First-principles data

interstitial H near the interface of nitrided SiO2 on 4H-SiC(11-20), 3.7 Å into the 4H-SiC from interface 1, bonded to 1 C + 1 Si at charge +1, bonded to 3 Si at charge -1 by hybrid DFT (HSE06) (remark: one site in one model) => total spin magnetisation in charge state +1 0.00 μB, shortest bond distance from the H atom, to a neighbouring C, charge state +1 1.108 Å, intrinsic atomic orbital (IAO) partial charge of H in charge state +1 0.26 e